DFT results

Ta2HfSi6 (space group C222), (001) surface, 6.6 Å film by GGA-PBEsol → ⟨d_NN⟩ 2.578 Å, film thickness measured between the outermost atomic centers 4.533 Å, minimum nearest-neighbour distance 2.537 Å
hexagonal Al₅Nb(101̄0) surface (space group P6₃22, hexagonal), 4.3 Å slab by GGA-PBE → ⟨d_NN⟩ 2.707 Å, film thickness measured between the outermost atomic centers 2.892 Å, minimum nearest-neighbour distance 2.679 Å
hexagonal boron nitride (BN) (space group P6̄m2, hexagonal), two-dimensional crystal, N = 2 layers by r2SCAN+rVV10 → ⟨d_NN⟩ 1.444 Å, height difference Δz between the highest and lowest atoms 3.294 Å, average interlayer spacing 3.292 Å
rhombohedral germanium telluride(112̄0) surface, 6.2 Å slab by GGA-PBEsol → ⟨d_NN⟩ 2.672 Å, film thickness measured between the outermost atomic centers 4.043 Å, minimum nearest-neighbour distance 2.567 Å
NaI (space group Fm-3m), (110) surface, 11.3 Å film by r2SCAN meta-GGA → ⟨d_NN⟩ 3.139 Å, film thickness measured between the outermost atomic centers 9.231 Å, minimum nearest-neighbour distance 3.072 Å
monoclinic Ni₂Pd(001) surface (space group C2/c, monoclinic), 4.2 Å slab by GGA-PBEsol → ⟨d_NN⟩ 2.458 Å, film thickness measured between the outermost atomic centers 2.260 Å, minimum nearest-neighbour distance 2.407 Å
trigonal Al₂NP(112̄0) surface (space group P3m1, trigonal), 5.2 Å slab by r2SCAN meta-GGA → ⟨d_NN⟩ 1.958 Å, film thickness measured between the outermost atomic centers 4.299 Å, minimum nearest-neighbour distance 1.798 Å
rhombohedral TaVC₂(101̄0) surface (space group R3̄m, rhombohedral), 4.4 Å slab by DFT-LDA → ⟨d_NN⟩ 2.006 Å, film thickness measured between the outermost atomic centers 4.056 Å, minimum nearest-neighbour distance 1.917 Å
orthorhombic FeAsCl(010) surface (space group Pmn2₁, orthorhombic), 5.7 Å slab by GGA-PBEsol (remark: doubtful) → ⟨d_NN⟩ 2.178 Å, film thickness measured between the outermost atomic centers 4.759 Å, minimum nearest-neighbour distance 2.170 Å
FeCu (space group P4/mmm) by GGA-PBEsol (remark: doubtful) → ⟨d_NN⟩ 2.463 Å
alpha-cristobalite-like CO2 (space group P41212), (100) surface, 6.1 Å film by GGA-PBE → ⟨d_NN⟩ 1.294 Å, film thickness measured between the outermost atomic centers 7.103 Å, minimum nearest-neighbour distance 1.191 Å
hexagonal boron arsenide (BAs) (space group P6̄m2, hexagonal), two-dimensional crystal, 1L by rev-vdW-DF2 → ⟨d_NN⟩ 1.946 Å, height difference Δz between the highest and lowest atoms 0.000 Å, lattice parameter along the a axis 3.371 Å
monoclinic B₄N₃P(010) surface (space group Cm, monoclinic), 6.8 Å slab by r2SCAN meta-GGA → ⟨d_NN⟩ 1.574 Å, film thickness measured between the outermost atomic centers 6.462 Å, minimum nearest-neighbour distance 1.457 Å
monoclinic AlIn₂Sc₃N₆(100) surface (space group C2/m, monoclinic), 4.8 Å slab by GGA-PBEsol → ⟨d_NN⟩ 2.121 Å, film thickness measured between the outermost atomic centers 3.222 Å, minimum nearest-neighbour distance 2.058 Å
Sn₂GeTe₃Se₃, two-dimensional crystal by GGA-PBE → ⟨d_NN⟩ 2.742 Å, height difference Δz between the highest and lowest atoms 3.684 Å, lattice parameter along the a axis 3.846 Å, lattice constant b 20.56 Å, mean nearest-neighbour (NN) distance of selenium for a coordination number of 3 2.708 Å, mean nearest-neighbour (NN) distance of tellurium for a coordination number of 3 2.917 Å
orthorhombic PdSeS(010) surface (space group Pca2₁, orthorhombic), 17.1 Å slab by GGA-PBEsol → ⟨d_NN⟩ 2.277 Å, film thickness measured between the outermost atomic centers 15.10 Å, minimum nearest-neighbour distance 2.221 Å
monoclinic PdCoSi₂(100) surface (space group P2₁, monoclinic), 13.8 Å slab by GGA-PBEsol → ⟨d_NN⟩ 2.363 Å, film thickness measured between the outermost atomic centers 12.23 Å, minimum nearest-neighbour distance 2.284 Å
Ni2MnIn (space group Fm-3m), (110) surface, 4.2 Å film by GGA-PBEsol → ⟨d_NN⟩ 2.470 Å, film thickness measured between the outermost atomic centers 2.757 Å, minimum nearest-neighbour distance 2.415 Å
tetragonal yttrium tetraboride (YB₄) (space group P4/mbm, tetragonal), (100) surface plane, 3.5 Å slab by DFT-LDA → ⟨d_NN⟩ 1.799 Å, film thickness measured between the outermost atomic centers 2.367 Å, minimum nearest-neighbour distance 1.524 Å
CdI2-type hafnium diselenide, two-dimensional crystal, N = 2 layers by r2SCAN+D3(BJ) → ⟨d_NN⟩ 2.664 Å, height difference Δz between the highest and lowest atoms 9.331 Å, average interlayer spacing 6.224 Å
trigonal WSSe (space group P3̄m1, trigonal), two-dimensional crystal, 1L by PBE+D3(BJ) → ⟨d_NN⟩ 2.455 Å, height difference Δz between the highest and lowest atoms 3.261 Å, lattice parameter along the a axis 3.221 Å
monoclinic WNbS₄ (space group Cm, monoclinic), two-dimensional crystal, 1L by PBE+D3(BJ) → ⟨d_NN⟩ 2.423 Å, height difference Δz between the highest and lowest atoms 3.159 Å, lattice parameter along the a axis 3.241 Å, lattice constant b 5.625 Å
orthorhombic PdPtSi₂(010) surface (space group Pmn2₁, orthorhombic), 16.6 Å slab by DFT-LDA → ⟨d_NN⟩ 2.398 Å, film thickness measured between the outermost atomic centers 15.57 Å, minimum nearest-neighbour distance 2.352 Å
monoclinic Ni₂Fe₃(100) surface (space group C2/m, monoclinic), 17.4 Å slab by GGA-PBE → ⟨d_NN⟩ 2.408 Å, film thickness measured between the outermost atomic centers 15.93 Å, minimum nearest-neighbour distance 2.318 Å
rhombohedral ordered In₀.₅Al₀.₅As₀.₅Sb₀.₅(112̄0) surface (space group R3m, rhombohedral), 4.4 Å slab by GGA-PBE → ⟨d_NN⟩ 2.557 Å, film thickness measured between the outermost atomic centers 3.208 Å, minimum nearest-neighbour distance 2.427 Å
rhombohedral antimony(0001) surface, 11.1 Å slab by GGA-PBEsol → ⟨d_NN⟩ 2.922 Å, film thickness measured between the outermost atomic centers 8.920 Å, minimum nearest-neighbour distance 2.918 Å
rhombohedral ordered In₀.₅Ga₀.₅As₀.₅Sb₀.₅(112̄0) surface (space group R3m, rhombohedral), 4.4 Å slab by GGA-PBE → ⟨d_NN⟩ 2.552 Å, film thickness measured between the outermost atomic centers 2.840 Å, minimum nearest-neighbour distance 2.472 Å
trigonal Ge₂SiC(112̄0) surface (space group P3m1, trigonal), 3.5 Å slab by GGA-PBEsol → ⟨d_NN⟩ 1.950 Å, film thickness measured between the outermost atomic centers 2.888 Å, minimum nearest-neighbour distance 1.788 Å
Mg2ZnO3 (space group Immm), (010) surface, 4.2 Å film by GGA-PBEsol → ⟨d_NN⟩ 2.103 Å, film thickness measured between the outermost atomic centers 2.292 Å, minimum nearest-neighbour distance 2.095 Å
rhombohedral Nb₂Ta₂C₃(112̄0) surface (space group R3m, rhombohedral), 7.8 Å slab by GGA-PBEsol → ⟨d_NN⟩ 2.099 Å, film thickness measured between the outermost atomic centers 6.202 Å, minimum nearest-neighbour distance 2.031 Å
rhombohedral GaInNSb(112̄0) surface (space group R3m, rhombohedral), 5.8 Å slab by GGA-PBEsol → ⟨d_NN⟩ 2.134 Å, film thickness measured between the outermost atomic centers 4.887 Å, minimum nearest-neighbour distance 1.849 Å
rhombohedral dititanium carbide (Ti₂C) (space group R3̄m, rhombohedral), (112̄0) surface plane, 7.7 Å slab by GGA-PBE → ⟨d_NN⟩ 2.065 Å, film thickness measured between the outermost atomic centers 6.136 Å, minimum nearest-neighbour distance 2.015 Å